Computed values

Crystal  Case  Method  Remark  Stable charge state for EF from EV to EC in Si0.75Ge0.25 [e]
N dangling bond (backed by two Si) with S in place of the N near the interface of nitrided SiO2 on Si0.75Ge0.25(110) strained to Si  depth in Si0.75Ge0.25 = 0.2 Å, relative to interface 2  DFT (r2SCAN)  one site in one model; shallow levels aren't counted  0.00